First-principles data

Calculations on an O atom (bonded to 2 In and 1 Zn; 3.97 Å from the defect) at interstitial H (charge -1; as a hydroxyl; nearest metals Ga at 2.6 Å, Zn at 2.6 Å, Zn at 2.8 Å, In at 2.9 Å and In at 3.1 Å) in InGaZnO4 in the amorphous phase with HSE06 on r2SCAN geometries (remark: such values missed their lab check; a learned potential made the glass; metals trap two of the electrons, and in HSE06 such forms are almost never as stable as charge +1) yield a nuclear quadrupole coupling constant C_Q of ¹⁷O of 5.66 MHz.